{"formula": "alpha-BiB3O6", "sg": "C2", "xc": "DFT (PBE)", "minimum optical phonon frequency ω_min at the Γ point (imaginary modes negative) [cm⁻¹]": 109.6}
{"formula": "hexagonal GaP", "xc": "PET-MAD-S 1.6+D3(BJ) (machine-learned potential)", "minimum optical phonon frequency ω_min at the Γ point (imaginary modes negative) [cm⁻¹]": 81.01}
{"formula": "delta-TiN", "case": "+1.5% biaxial strain in the (001) plane, other dimensions held", "xc": "GFN1-xTB (tight binding)", "minimum optical phonon frequency ω_min at the Γ point (imaginary modes negative) [cm⁻¹]": 249.2}
{"formula": "monoclinic SnGe3Se4", "sg": "Cm", "xc": "PET-OMAD-S (machine-learned potential)", "minimum optical phonon frequency ω_min at the Γ point (imaginary modes negative) [cm⁻¹]": 58.21}
{"formula": "rhombohedral Zn2SSe", "sg": "R3m", "xc": "DFT (PBEsol)", "minimum optical phonon frequency ω_min at the Γ point (imaginary modes negative) [cm⁻¹]": 43.81, "orientationally averaged electronic relative permittivity εr,∞": 6.679, "mean long-wavelength refractive index": 2.584, "Δn (ne − no)": 0.008}
{"formula": "trigonal InGaN2", "sg": "P3m1", "xc": "DFT (PBEsol)", "minimum optical phonon frequency ω_min at the Γ point (imaginary modes negative) [cm⁻¹]": 105.8}
{"formula": "In2CTe", "sg": "R3m", "case": "+2% biaxial strain in the (0001) plane", "xc": "PBE+D4", "minimum optical phonon frequency ω_min at the Γ point (imaginary modes negative) [cm⁻¹]": 52.39}
{"formula": "orthorhombic CoZnSn8", "sg": "C222", "xc": "PET-OMat-S (machine-learned potential)", "minimum optical phonon frequency ω_min at the Γ point (imaginary modes negative) [cm⁻¹]": 38.16}
{"formula": "monoclinic TiRu3O8", "sg": "P2/m", "xc": "SevenNet-l3i5 (machine-learned potential)", "minimum optical phonon frequency ω_min at the Γ point (imaginary modes negative) [cm⁻¹]": 64.42}
{"formula": "trigonal MgCd4ZnS6", "sg": "P3m1", "xc": "DFT (PBEsol)", "minimum optical phonon frequency ω_min at the Γ point (imaginary modes negative) [cm⁻¹]": 26.22, "orientationally averaged electronic relative permittivity εr,∞": 5.797, "mean long-wavelength refractive index": 2.408}
{"formula": "TaMoCo4Ni2", "sg": "Amm2", "xc": "EAM (force field)", "minimum optical phonon frequency ω_min at the Γ point (imaginary modes negative) [cm⁻¹]": 60.91}
{"formula": "PbZn4Se5", "sg": "I4/mmm", "xc": "MACE-MPA-0 (machine-learned potential)", "minimum optical phonon frequency ω_min at the Γ point (imaginary modes negative) [cm⁻¹]": -93.44}
{"formula": "cubic Si3C5", "sg": "P-43m", "xc": "DFT (PBE)", "minimum optical phonon frequency ω_min at the Γ point (imaginary modes negative) [cm⁻¹]": 386.5}
{"formula": "zinc-blende AlP", "case": "-4.5% uniaxial strain along [110], other dimensions held", "xc": "r2SCAN+D3(BJ)", "minimum optical phonon frequency ω_min at the Γ point (imaginary modes negative) [cm⁻¹]": 464.6}
{"formula": "antiperovskite Cr3GaN", "case": "-1.2% biaxial strain in the (001) plane", "xc": "r2SCAN meta-GGA", "minimum optical phonon frequency ω_min at the Γ point (imaginary modes negative) [cm⁻¹]": 68.17}
{"formula": "antifluorite Li2Se", "xc": "DFT (PBE)", "minimum optical phonon frequency ω_min at the Γ point (imaginary modes negative) [cm⁻¹]": 271.6, "orientationally averaged electronic relative permittivity εr,∞": 4.348, "mean long-wavelength refractive index": 2.085, "Δn (ne − no)": 0.000}